Calculated properties

Calculations on La3PdGa3Ge2 in P-62m with HSE06 hybrid DFT yield a density of states within about 0.4 eV of the Fermi level of 0.349 states/eV per atom, a shear modulus (Hill average) of 36.80 GPa, a Young's modulus (Hill average) of 94.78 GPa, an elastic constant C11 of 98.55 GPa, an elastic constant C12 of 61.53 GPa and an elastic constant C13 of 51.48 GPa.
With r2SCAN+SOC, we obtain for intermetallic CuPd<sub>15</sub>Ag<sub>20</sub> in Cm a density of states within about 0.4 eV of the Fermi level of 0.352 states/eV per atom.
With PBEsol+SOC, we obtain for intermetallic CoInAgCu<sub>2</sub> in Cmcm a density of states within about 0.4 eV of the Fermi level of 0.709 states/eV per atom, a largest spin moment on one atom of 1.541 μB and a largest orbital moment on one atom, in size of 0.090 μB.
With r2SCAN meta-GGA, we obtain for a neutral Zn vacancy in Ti4ZnN2 in Cmcm (42-atom cell) a density of states within about 0.4 eV of the Fermi level of 0.460 states/eV per atom.
Calculations on WRh2Al in P4/mmm with DFT-LDA yield a density of states within about 0.4 eV of the Fermi level of 0.378 states/eV per atom.
Calculations on TaW2MoS8 in Cm with r2SCAN meta-GGA yield a density of states within about 0.4 eV of the Fermi level of 0.232 states/eV per atom.
With r2SCAN+rVV10, we obtain for the Mg<sub>In</sub> defect in intermetallic ZrZnInAl in Pmmm (1 out of 8) a density of states within about 0.4 eV of the Fermi level of 0.259 states/eV per atom.
With r2SCAN+SOC, we obtain for PtPd<sub>3</sub>Al<sub>3</sub>Ge (platinum palladium aluminum germanide) in R3 a density of states within about 0.4 eV of the Fermi level of 0.252 states/eV per atom.
With DFT (PBEsol), we obtain for the Ge<sub>C</sub> defect (site 3 of 8) in Ta<sub>3</sub>Si<sub>5</sub>C<sub>8</sub> in P3m1 (12.5% Ge doping) a density of states within about 0.4 eV of the Fermi level of 0.334 states/eV per atom.
With DFT (PBEsol), we obtain for the Ge<sub>Si</sub> defect (6-fold site) in Sc<sub>3</sub>Si<sub>5</sub> (scandium silicide) in P31m (1 out of 15) a density of states within about 0.4 eV of the Fermi level of 0.359 states/eV per atom.
Calculations on the Cu<sub>Ni</sub> defect (next to 9 Ni and 3 Pd) in intermetallic Co<sub>4</sub>Pd<sub>3</sub>Ni<sub>3</sub> in P3m1 (16.7% Cu doping) with r2SCAN meta-GGA yield a density of states within about 0.4 eV of the Fermi level of 0.943 states/eV per atom, a spin polarisation near the Fermi level of -68.09 %, a net spin moment of the cell of 21.38 μB and a largest spin moment on one atom of 2.145 μB.
Calculations on the La<sub>Ba</sub> defect (9-fold site) in intermetallic Ba<sub>2</sub>CaAu in P4mm (1 out of 16) with HSE06 hybrid DFT yield a density of states within about 0.4 eV of the Fermi level of 0.835 states/eV per atom.
With r2SCAN meta-GGA, we obtain for a neutral Ar interstitial in ZnNbF6 in P312 (24-atom cell) a density of states within about 0.4 eV of the Fermi level of 0.551 states/eV per atom.
Calculations on the Ga<sub>Pt</sub> defect in intermetallic FePt<sub>2</sub>Ni<sub>9</sub> in P4/mmm (1 out of 8) with r2SCAN+rVV10 yield a density of states within about 0.4 eV of the Fermi level of 0.864 states/eV per atom, a spin polarisation near the Fermi level of -63.41 %, a net spin moment of the cell of 41.28 μB and a largest spin moment on one atom of 3.198 μB.
Calculations on intermetallic Hf<sub>4</sub>InGa in P4/mcc with OFR2 yield a density of states within about 0.4 eV of the Fermi level of 1.034 states/eV per atom.
With DFT (PBEsol), we obtain for intermetallic V<sub>4</sub>Mn<sub>7</sub>NiGa<sub>4</sub> in P-43m (remark: doubtful) a density of states within about 0.4 eV of the Fermi level of 0.683 states/eV per atom, a spin polarisation near the Fermi level of -57.21 %, a largest spin moment on one atom of 1.231 μB and an energy of mixing from VMn2Ga and VNi2Ga in the Fm-3m structure of -12.71 meV/atom.
With r2SCAN meta-GGA, we obtain for the Y<sub>W</sub> defect in chi-Co<sub>3</sub>W (1 out of 6) a density of states within about 0.4 eV of the Fermi level of 0.643 states/eV per atom, a spin polarisation near the Fermi level of -25.29 %, a net spin moment of the cell of 8.521 μB and a largest spin moment on one atom of 0.690 μB.
Calculations on the Fe<sub>Co</sub> defect in CoCuO<sub>3</sub> (cobalt copper oxide) in R-3 (1 out of 8) with DFT (PBEsol) yield a density of states within about 0.4 eV of the Fermi level of 0.798 states/eV per atom, a spin polarisation near the Fermi level of 1.89 % and a largest spin moment on one atom of 1.651 μB.
With r2SCAN meta-GGA, we obtain for Pt substituting for Fe (site 1 of 4) in Fe13Ge3 in Pm-3m (1 in 26) a density of states within about 0.4 eV of the Fermi level of 0.729 states/eV per atom, a spin polarisation near the Fermi level of -47.83 %, a net spin moment of the cell of 60.6 μB and a largest spin moment on one atom of 2.699 μB.
With v2-sregTM, we obtain for HfZrN2 in Pmmn a density of states within about 0.4 eV of the Fermi level of 0.254 states/eV per atom.
With HSE06 hybrid DFT, we obtain for the Ag<sub>Pt</sub> defect in intermetallic PtCu<sub>6</sub> in R-3m (1 out of 4) a density of states within about 0.4 eV of the Fermi level of 0.226 states/eV per atom.
Calculations on the neutral Zr<sub>Co</sub> defect in intermetallic MgZrCo<sub>4</sub> in F-43m (24-atom host supercell) with DFT (PBEsol) yield a density of states within about 0.4 eV of the Fermi level of 1.131 states/eV per atom, a spin polarisation near the Fermi level of -35.98 %, a net spin moment of the cell of 9.304 μB and a largest spin moment on one atom of 0.924 μB.
With rVV10, we obtain for the neutral V<sub>Ge</sub> defect (site 1 of 3) in Ge<sub>5</sub>Te<sub>6</sub> in C2/m (33-atom host supercell) a density of states within about 0.4 eV of the Fermi level of 0.589 states/eV per atom.
Calculations on the neutral V<sub>Y</sub> defect (14-fold site) in intermetallic Y<sub>3</sub>Au<sub>2</sub>Ag in P4/mmm (24-atom host supercell) with DFT (PBEsol) yield a density of states within about 0.4 eV of the Fermi level of 0.749 states/eV per atom.
Calculations on Bi substituting for In in rock-salt InAs in Fm-3m (1 in 16) with r2SCAN-L yield a density of states within about 0.4 eV of the Fermi level of 0.514 states/eV per atom.
Calculations on RuRh2CoAl4 in C2/m with SG4 yield a density of states within about 0.4 eV of the Fermi level of 0.221 states/eV per atom.
With BEEF-vdW, we obtain for Fe substituting for Co in Ti2Mn2IrCoGe2 in P-4m2 (1 in 4) a density of states within about 0.4 eV of the Fermi level of 0.613 states/eV per atom.
Calculations on AgCr<sub>4</sub>MnSe<sub>8</sub> (silver chromium manganese selenide) in I-4m2 with HSE06 hybrid DFT yield a density of states within about 0.4 eV of the Fermi level of 0.199 states/eV per atom, a spin polarisation near the Fermi level of 63.49 % and a largest spin moment on one atom of 4.429 μB.
Calculations on the Ta<sub>Zr</sub> defect in Zr<sub>2</sub>Co<sub>3</sub>Si<sub>4</sub> (zirconium cobalt silicide) in P2<sub>1</sub>/c (1 out of 8) with DFT (PBEsol) yield a density of states within about 0.4 eV of the Fermi level of 0.539 states/eV per atom.
With HSE06 hybrid DFT, we obtain for Mo2CSi in P-6m2 a density of states within about 0.4 eV of the Fermi level of 0.349 states/eV per atom.
Calculations on FeNi<sub>5</sub>As (iron nickel arsenide) in P4/mmm with DFT (PBEsol) yield a density of states within about 0.4 eV of the Fermi level of 0.689 states/eV per atom, a spin polarisation near the Fermi level of -36.73 %, a largest spin moment on one atom of 2.994 μB, a magnetocrystalline anisotropy (positive for an easy axis) of -0.015 meV/atom, a magnetocrystalline anisotropy per volume (positive for an easy axis) of -0.205 MJ/m³ and an orbital moment of the most magnetic element of 0.054 μB.
Calculations on Ag5Sn in R32 with DFT (PBEsol) yield a density of states within about 0.4 eV of the Fermi level of 0.271 states/eV per atom and a highest zone-centre vibration of the computed cell of 166.4 cm⁻¹.